Simulation summary

compound  space group  theory  remark  formation energy [eV per atom]
tetragonal SrSnO3  I4/mcm  GGA-PBEsol  doubtful: it includes the strain energy of another functional's geometry  -2.3
InGa₃Sb₄ (indium gallium antimonide)  R3m, No. 160  LDA  -  -0.1
B2 CaCd  -  SevenNet-l3i5 (machine-learned potential)  -  -0.4
Ga₄Al₂N₅P  P3m1, No. 156  MACE-MPA-0 (machine-learned potential)  -  -0.6
BiVSe₄ (bismuth vanadium selenide)  Cmmm, No. 65  MACE-MPA-0 (machine-learned potential)  -  -0.3
HfNiSi₂ (hafnium nickel silicide)  P4/mmm, No. 123  GGA-PBEsol  -  -0.5
ZnCu2P2  I4/mmm  TPSS  doubtful: it includes the strain energy of another functional's geometry  0.1
GeScInSe₄  I4̄m2, No. 119  GGA-PBE  doubtful: it includes the strain energy of another functional's geometry  -0.7